Calculated properties

Q: What does r2SCAN+rVV10 give for La3BiN (Pm-3m)?
A: The G is 42.1 GPa, the E-modulus is 107 GPa, the Poisson coefficient is 0.27, the mass density is 8.04 g/cm^3, the bulk modulus is 77.3 GPa and the universal elastic anisotropy index is 0.11.

Task: estimate the r2SCAN+rVV10 result for K2AuCl4 (P4/mmm).
Answer: max. atomic-sphere spin moment m_s 0.40 μB

Q: What does r2SCAN+rVV10 give for Cs2CuVS4 (Fddd)?
A: The G is 7.9 GPa, the E-modulus is 21.3 GPa, the Poisson coefficient is 0.35, the mass density is 3.69 g/cm^3, the bulk modulus is 21.5 GPa and the universal elastic anisotropy index is 9.8.

Task: estimate the r2SCAN+U result for CrTaF6 (Fm-3m).
Answer: energy above the hull (EAH) 164 meV atom⁻¹, mass density 3.84 g/cm^3 and E_form (SOC) -2.984 eV per atom

Q: What does r2SCAN give for Ag2GaAl3 (P63/mmc)?
A: The main component V_zz of the EFG tensor at Ag is -3.60 ×10²¹ V/m², the asymmetry parameter η of the Ag EFG tensor is 0.00, the main component V_zz of the EFG tensor at Ga is -7.69 ×10²¹ V/m², the asymmetry parameter η of the Ga EFG tensor is 0.00, the abs(C_Q) for Ga is 31.8 MHz and the position of the highest-frequency peak in the gallium NQR spectrum is 15.9 MHz.

Task: estimate the r2SCAN result for NiAuAs4 (P21/c).
Answer: worst-axis resistivity scaling figure of merit ρ_0 × λ 16.8 ×10⁻¹⁶ Ω m²

Task: estimate the r2SCAN+rVV10 result for TlSb3F18 (P-3).
Answer: n(Sb 5p) per atom summed over filled states 0.8, occupied Sb 5p band centre relative to the VBM -3.47 eV, n(F 2p) per atom summed over filled states 5.6 and occupied F 2p band centre relative to the VBM -1.54 eV

Task: estimate the r2SCAN result for Sr2NdCu2GaO7 (Ima2).
Answer: B/G ratio 2.03, longitudinal sound velocity 5.88 km/s, transverse speed of sound 3.21 km/s, average elastic wave velocity v_m 3.58 km/s, θ_Debye 450 K and κ_L,min 1.2 W m⁻¹ K⁻¹

Task: estimate the r2SCAN result for Ag5Au3S4 (P1).
Answer: C11 72.4 GPa, C12 46.8 GPa, C13 54.9 GPa, C22 50.8 GPa, C23 52.5 GPa and C33 71.1 GPa

Q: What does r2SCAN give for YCo3 (R-3m)?
A: The nearest-neighbour Co–Co distance is 2.34 Å and the shortest Y–Co distance is 2.75 Å.

Q: What does r2SCAN give for La2Ir4ZnSn3 (P-4m2)?
A: The electronic density of states at the Fermi level N(E_F) is 0.64 per eV per atom.

Q: What does r2SCAN shifted to the HSE06 gap give for RbYTe2O8 (C2/c)?
A: The photon energy hν at the 1 per micron onset of direct absorption is 4.08 eV, the calculated optical absorption onset relative to E_g is 0.18 eV, the photon energy hν at the 10 per micron onset of direct absorption is 4.78 eV, the direct optical absorption coefficient α at λ = 589 nm is 0.00 per μm and the theoretical maximum power conversion efficiency of a 0.5 μm thick solar cell from direct absorption is 0.0 %.

Q: What does r2SCAN give for RbBa(CO3)F (P-6m2)?
A: The m_e* (DOS) is 0.59 mₑ, the N_C (300 K) is 1.1e+19 cm⁻³, the E_CB2 − E_CB1 is 2.03 eV, the hole effective mass is 6.0 mₑ, the m*_DOS,h is 9.8 mₑ and the 300 K effective density of valence-band states N_V is 7.7e+20 cm⁻³.

Task: estimate the r2SCAN result for Rb3BiPu2O9 (P3m1).
Answer: net μ_spin (SOC) 1.87 μB per formula unit

Task: estimate the r2SCAN result for FePd6Au (P4/mmm).
Answer: heat of formation -0.12 eV per atom

Q: What does r2SCAN give for Nd2Cu2O5 (Pbam)?
A: The B/G ratio is 2.35, the longitudinal sound velocity is 5.46 km/s, the transverse speed of sound is 2.85 km/s, the average elastic wave velocity v_m is 3.19 km/s, the θ_Debye is 415 K and the κ_L,min is 1.2 W m⁻¹ K⁻¹.